Computed values

| formula | case | functional | remark | core-level Hf 4f7/2 binding energy (from the vacuum level of the adsorbate-free surface, calibrated to one measured line) [eV] |
|---|---|---|---|---|
| (-111)-oriented monoclinic HfO2 after surface hydroxylation (2.3 × 10¹⁴ terminal and 2.3 × 10¹⁴ bridging OH groups/cm²) | surface Hf atom (bonded to 6 O, and to O of the adsorbate; 1.8 Å below the adsorbate-free surface's top heavy atom) beside intact adsorbed H2O2, at a coverage of 0.76/nm² | PBEsol ΔSCF on r²SCAN+rVV10 geometries | its lab check passed, but had no case like this; its calibration, in a metal, may not carry over; less sure for a transition metal in a compound | 21.07 |